Mg-substituted wurtzite ZnO (33.3% cation-site substitution), (0001) film, biaxial strain ε = -2%, one Zn₃₂Mg₁₆O₄₈ quasirandom cell, lowest-lying unconstrained +P to −P path found, 48 f.u. by DFT-LDA (remark: not checked against measurements) → ferroelectric switching barrier 67.3 meV per formula unit
amorphous 2:1:3 indium-gallium-zinc oxide, O atom (bonded to 3 In; to 3 In and 1 Zn without the defect; 3.38 Å from the defect) at interstitial H (charge -1; as a hydroxyl; nearest metals Zn at 2.5 Å, Zn at 2.5 Å, Zn at 2.6 Å, In at 2.7 Å and In at 2.7 Å) by r2SCAN meta-GGA (remark: such values missed their lab check; a learned potential made the glass; metals trap two of the electrons, and in HSE06 such forms are almost never as stable as charge +1; includes a lasting rearrangement of the glass) → ¹⁷O quadrupolar coupling constant C_Q 4.05 MHz, EFG asymmetry parameter η 0.34
β-Si₃N₄(0001) surface with 6.0 NH₂ and 6.0 NH groups per nm², surface N atom (bonded to 2 H and 2 Si; donating 2 H bonds to N; 1.4 Å below the adsorbate-free surface's top heavy atom) beside the adsorbed product of the step N-H* + MoCl5 → N-MoCl4* + HCl, surface coverage 0.67 nm⁻² by HSE06 ΔSCF on r²SCAN+rVV10 geometries (remark: its lab check passed, but had no case like this; the product may have lower forms) → N 1s XPS peak position on a binding-energy scale zeroed at the adsorbate-free surface's vacuum level and calibrated with one measured line 403.16 eV, N 1s core-level shift with respect to the substrate line 2.73 eV
amorphous-phase HfO₂, reaction Hf-O + HBr → Hf-Br + H-O of one molecule with one Hf-O bond, at one 2.08 Å bond selected for low product energy, attacked Hf coordinated by 6 O, leaving O by 3 Hf, Hf–O–Hf angles of 111° and 139° to the breaking bond by r²SCAN on r²SCAN+rVV10 geometries (remark: the same calculation in r2SCAN+rVV10 missed its lab check on reaction energies; a learned potential made the glass; other bonds change too; the search is unsure in glasses with a metal; the molecule falls apart with no barrier) → overall reaction energy from the free gas molecule and guest-free glass to the product (negative if downhill) 0.22 eV
Zn-substituted InAs (F-43m, In-site dopant fraction 6.25%, dopant concentration 1.1×10²¹ cm⁻³), periodically arranged neutral dopants, cell fixed to the undoped r2SCAN+rVV10 one by r2SCAN meta-GGA (remark: not checked against measurements) → average relative lattice constant change expected on relaxing the supercell -0.507 %, linear lattice dilation per unit dopant density -4.57 Å^3, theoretical lattice-strain contribution to the doping-induced band gap change 0.084 eV
gaseous WCl(NH2), name: amidochlorotungsten by ωB97M-V//ωB97X-D3(BJ) (remark: a ground state's spin is unsure) → spin-state splitting E_triplet − E_quintet (no ZPE) 0.12 eV
β-strontium disilicide, structure optimized with r2SCAN by GGA-PBEsol → G/A (ballistic) across (001) 0.236 ×10¹⁵ S/m², G/A (ballistic) across (100) 0.315 ×10¹⁵ S/m², G/A (ballistic) across (110) 0.345 ×10¹⁵ S/m², G/A (ballistic) across (101) 0.310 ×10¹⁵ S/m², G/A (ballistic) across (111) 0.343 ×10¹⁵ S/m²
Sc-substituted wurtzite AlN (8.33% cation-site substitution), (0001) layer biaxially strained by -3%, one Al₄₄Sc₄N₄₈ quasirandom cell, no configurational averaging by r²SCAN+rVV10 (remark: this method missed its lab check) → kt^2 3.5 %